Simulation summary

1. orthorhombic BeN₂Si(010) surface: r2SCAN+rVV10 electron affinity Eea calculated with a semilocal XC functional 1.32 eV, semilocal ionisation potential IP = E_vac − EV 7.07 eV
2. Mn2Pd5Au5 in C2/m: r2SCAN+rVV10 crystal density 14.34 g/cc, signed distance to the hull of all other phases (positive above) 11 meV atom⁻¹, E_coh per atom 4.31 eV atom⁻¹, density of states at the Fermi level 0.29 per eV per atom
3. V3Rh2 in I4/mmm: r²SCAN crystal density 8.82 g/cc, signed distance to the hull of all other phases (positive above) 110 meV atom⁻¹, E_coh per atom 5.28 eV atom⁻¹, density of states at the Fermi level 1.11 per eV per atom
4. InScSe₃ in Fddd: r²SCAN net magnetic moment μ 0.00 μB per atom
5. HfZrTc2 in Fm-3m, (210) surface: r2SCAN+rVV10 work function φ 3.98 eV
6. wurtzite GaN in P63mc, interstitial Mg: a hydrogen-like model (on r2SCAN's band mass) (remark: a hydrogen-like estimate) donor ionization energy ΔED from the conduction band edge 0.03 eV, depth of the deepest CTL from the closest band edge 0.11 eV
7. BiMn₈O₄₈Te₈Y₇ in P1̄: r2SCAN+U shear modulus 69 GPa, Young's modulus (Y) 179 GPa
8. O₁₆PtZn₁₅ in Cm, spin polarisation off: r2SCANh cell volume per atom 11.8 A^3/atom
9. INTh in P4/nmm: r2SCAN+rVV10 net magnetic moment μ 0.00 μB per atom
10. InLa₃O₆ in Ia3̄: r2SCAN+rVV10 net magnetic moment μ 0.00 μB per atom
11. GeSe₂Sr in P2₁/c: DD-r2SCANH with spin-orbit coupling theoretical bandgap 2.31 eV
12. NiSSb in P2₁3: r²SCAN net magnetic moment μ 0.00 μB per atom
13. CuMgP2O7 in P-1: r2SCAN+U+rVV10 shear modulus 66 GPa, Young's modulus (Y) 169 GPa
14. Bi3InTe6 in R3m: r2SCAN+rVV10 theoretical min. direct gap 0.80 eV
15. PbSi₇(211) surface in P4̄3m: r²SCAN specific surface energy 1.17 J/m²
16. BO₆Sc₃ in Pnma: r²SCAN net magnetic moment μ 0.00 μB per atom
17. BiHoO₆Sr₂ in P2₁/c: PBEsol cell volume per atom 14.6 A^3/atom
18. CuZn2InSe4 in I-4: HSE06 theoretical bandgap 1.40 eV
19. Ge₂I₆Pb in R3̄: HSE06 theoretical min. direct gap 2.68 eV
20. As₄In₂SnZn in I4̄2m: r²SCAN crystal density 5.51 g/cc, signed distance to the hull of all other phases (positive above) 7 meV atom⁻¹, E_coh per atom 2.95 eV atom⁻¹
21. Ba₃Ge₄O₂₆Ta₆ in P6̄2m: HSE06 theoretical bandgap 4.56 eV
22. AlO₆Y₃ in Cmc2₁: HSE06 theoretical min. direct gap 6.24 eV, theoretical Eg (with SOC) 6.10 eV, crystal density 4.98 g/cc, signed distance to the hull of all other phases (positive above) 18 meV atom⁻¹
23. HgMoN₂(101̄3) surface in P6₃mc: r2SCAN+rVV10 (remark: perhaps lowered by a distortion) specific surface energy 1.24 J/m²
24. HoSbTe3 in R3m: r2SCAN+D4 interlayer slip barrier per unit area 3.00 meV/Å²
25. Pt₃Sc₂Si₂(201) surface in Pbam: r²SCAN specific surface energy 1.71 J/m²
26. AgGa₂LiTe₄(110) surface in I4̄: r2SCAN+rVV10 specific surface energy 0.42 J/m²
27. schafarzikite-type O₄Sb₂Zn: HSE06 theoretical min. direct gap 3.68 eV, theoretical Eg (with SOC) 3.64 eV
28. In₂SnY(110) surface in P4/mmm: r²SCAN work function φ 3.78 eV
29. Lu₂O₇Pb₂ in Fd3̄m: HSE06 theoretical min. direct gap 2.30 eV, theoretical Eg (with SOC) 2.25 eV, crystal density 9.93 g/cc, signed distance to the hull of all other phases (positive above) 48 meV atom⁻¹
30. CaNb2O4 in Pbcm: r2SCAN+rVV10 crystal density 5.52 g/cc, signed distance to the hull of all other phases (positive above) -78 meV atom⁻¹, E_coh per atom 6.86 eV atom⁻¹
31. hexagonal Na3Sb in P63/mmc: r2SCANh net magnetic moment μ 0.00 μB per atom
32. KTP-type AsO₅RbSn: HSE06 theoretical min. direct gap 4.21 eV